DFT (LDA) predicts that ordered Ge0.9Si0.1 (I-4m2, tetragonal) (shear strain of +1.12% between the [001] and [110] directions) has a total energy per atom referenced to zero strain of 0.561 meV per atom and a shear component of the stress tensor of 0.730 GPa. GFN1-xTB (tight binding) gives ordered Si0.5Sn0.25Ge0.25 (P31m, trigonal) ((0001) in-plane biaxial strain of -3%) a total energy per atom referenced to zero strain of 20.34 meV per atom and a mean biaxial stress (tension positive) of -4.450 GPa.